compound	symmetry	theory	mean density of states in a window of roughly ±0.4 eV centred on EF [states/eV per atom]
ReW3S4Se4	Imm2	DFT-LDA	0.206